Calculated properties

[DFT (r2SCAN)] 4H-carborundum, C-site F complexed with a vacant C site, on the quasi-cubic site of C and the quasi-cubic site of C, net spin 1 μB at charge 0 and 0 μB at charge -1 (remark: the carrier changes its orbital on the way; one vibration describes it poorly; such barriers missed their lab check, and real ones can be far lower): classical e⁻ capture barrier (CCD curve crossing, q_initial = 0) = 0.11 eV, Marcus barrier height for electron trapping at the defect with charge 0 = 0.01 eV, Marcus barrier for hole capture in charge state -1 = 0.66 eV
[hybrid DFT (HSE06)] β-gallium sesquioxide (C2/m, No. 12), Ga-site Be, on the Ga site with 4 O neighbours at a mean 1.84 Å, net spin 2 μB at charge +1 and 1 μB at charge 0 (remark: the same atoms are lower as another defect; from an extrapolated curve; such barriers missed their lab check, and real ones can be far lower): classical e⁻ capture barrier (CCD curve crossing, q_initial = +1) = 1.41 eV, Marcus barrier height for electron trapping at the defect with charge +1 = 1.27 eV
[DD-r2SCAN] alpha-quartz silicon(IV) oxide, Si-site Ge complexed with a vacant O site, net spin 1 μB at charge +1 and 0 μB at charge 0, in a metastable form at charge +1 (remark: one charge is never the lowest (negative U); one vibration describes it poorly; such barriers missed their lab check, and real ones can be far lower): classical hole trapping barrier from configuration-coordinate potential energy curves, defect charge 0 before capture = 0.30 eV, Marcus barrier for hole capture in charge state 0 = 0.02 eV
[hybrid DFT (HSE06)] diamond-cubic germanium, B–vacancy pair, net spin 1 μB at charge -2 and 0 μB at charge -3 (remark: the pair isn't bound at some charges; less sure for a partly filled level; depends on the cell's size; such barriers missed their lab check, and real ones can be far lower): classical e⁻ capture barrier (CCD curve crossing, q_initial = -2) = 0.04 eV, Marcus barrier height for electron trapping at the defect with charge -2 = 0.07 eV, Marcus barrier for hole capture in charge state -3 = 1.31 eV